DFT results

Crystal, Space group, Case, Functional, Remark, Electron affinity [eV]
(100) LaInOSe2 surface, P4/nmm, 8.2 Å film, r2SCAN+D4, -, 3.00
(001) YIrO4 surface, P21/c, 7.2 Å film, r2SCAN, -, 4.84
CdSnWO6, P42nm, "(100) surface, 7.3 Å film", PBEsol, -, 5.19
Pb5CdSe6, C2/m, "(010) surface, 19.1 Å film", PBEsol, -, 4.08
(010) Bi2S2Se surface, Immm, 13.8 Å film, rMS-RPBEl, -, 4.12
(010) Mn2HfWO8 surface, Cmmm, 10.5 Å film, HSE06, not the ground state, 5.14
(110) Rb2LiAlH6 surface, Fm-3m, 11.3 Å film, TM, -, 2.00
(11-20) Pb3Sn2Se2Te3 surface, R3m, 8.8 Å film, PBEsol, -, 3.94